Calculated properties

At the SevenNet-0 (machine-learned potential) level, Ba4Ag (Pm-3m) shows a bulk modulus B_0 of 10 GPa.
At the SevenNet-l3i5 (machine-learned potential) level, monoclinic CdPbSrO₂Br₂ (Cm, #8) shows a bulk modulus B_0 of 33 GPa.
At the DFT-PBEsol level, Ta2WMoC2 (Pm) shows a bulk modulus B_0 of 289 GPa.
According to DFT-PBEsol, KAuI2 (P63/mmc) has a bulk modulus B_0 of 7 GPa.
At the DFT-PBEsol level, hexagonal Cu₆AgSi (P6̄m2, #187) shows a bulk modulus B_0 of 161 GPa.
At the DFT-PBEsol level, RbH2SI (Pmma) shows a bulk modulus B_0 of 8 GPa.
At the MACE-MPA-0 (machine-learned potential) level, orthorhombic Pt₂Ir₂Sr₄C₃N (Fmmm, #69) shows a bulk modulus B_0 of 92 GPa.
According to DFT-PBEsol, monoclinic SnThK₂SeS₃ (Pm, #6) has a bulk modulus B_0 of 38 GPa.
At the SevenNet-0 (machine-learned potential) level, monoclinic Zn₂BeGe₃As₆ (C2, #5) shows a bulk modulus B_0 of 59 GPa.
According to GFN1-xTB (tight binding), tetragonal In₅P₃As₂ (I4̄m2, #119) has a bulk modulus B_0 of 62 GPa.
At the PET-OMat-S (machine-learned potential) level, Sr2Mn4PbGe3 (Amm2) shows a bulk modulus B_0 of 29 GPa.
At the DFT-PBEsol level, monoclinic PbN₃Cl (P2₁/m, #11) shows a bulk modulus B_0 of 47 GPa.
At the HISS level, trigonal In₂Sc₃YN₆ (P3m1, #156) shows a bulk modulus B_0 of 212 GPa.
According to PET-OMat-S (machine-learned potential), orthorhombic ZnAg₂Mg₃ (Cmmm, #65) has a bulk modulus B_0 of 57 GPa.
At the SevenNet-l3i5 (machine-learned potential) level, cubic FeGaLa₆O₂ (Fm3̄m, #225) (remark: not the ground state) shows a bulk modulus B_0 of 58 GPa.
According to hybrid DFT (HSE06), Ta2Ru2PtCo3 (C2/m) has a bulk modulus B_0 of 287 GPa.
According to PET-OMAD-S (machine-learned potential), trigonal Mo₂NbTa₃C₆ (P3m1, #156) has a bulk modulus B_0 of 306 GPa.
According to DFT-PBEsol, monoclinic Ba₂CN₂BrCl (Cm, #8) has a bulk modulus B_0 of 38 GPa.
According to PET-OMAD-S (machine-learned potential), monoclinic InGaBAlAs₄ (Pm, #6) has a bulk modulus B_0 of 70 GPa.
At the DFT-PBEsol level, rhombohedral CaLi₄P₂ (R3̄m, #166) shows a bulk modulus B_0 of 47 GPa.
According to DFT-PBEsol, cubic ZnPdRhMg (F4̄3m, #216) has a bulk modulus B_0 of 151 GPa.
According to MACE-MPA-0 (machine-learned potential), orthorhombic Au₂Ag₂CaSrSi₄ (C222, #21) has a bulk modulus B_0 of 80 GPa.
At the DFT-PBEsol level, monoclinic Ca₂Ge₃O₈ (C2/m, #12) shows a bulk modulus B_0 of 141 GPa.
At the DFT-PBEsol level, Mg2Y (I4/mmm) shows a bulk modulus B_0 of 40 GPa.
At the BEEF-vdW level, rhombohedral AlPtO₂ (R3̄m, #166) shows a bulk modulus B_0 of 204 GPa.
According to DFT-PBEsol, rhombohedral ZnCo₄V₃ (R3̄m, #166) has a bulk modulus B_0 of 222 GPa.
According to DFT-PBEsol, tetragonal Cu₃MoTi₄ (P4/mmm, #123) has a bulk modulus B_0 of 148 GPa.
According to PET-OMat-S (machine-learned potential), rhombohedral PbCoF₆ (R3̄, #148) has a bulk modulus B_0 of 18 GPa.
According to MACE-MPA-0 (machine-learned potential), Sr6Al4As5P3 (P1) has a bulk modulus B_0 of 49 GPa.
At the DFT-PBEsol level, tetragonal SrLiP (P4/nmm, #129) shows a bulk modulus B_0 of 47 GPa.
According to PET-MAD-S 1.6 (machine-learned potential), cubic PtCuSb (F4̄3m, #216) has a bulk modulus B_0 of 119 GPa.
According to EAM (force field), trigonal CuCo₂Ti₃ (P3̄m1, #164) has a bulk modulus B_0 of 124 GPa.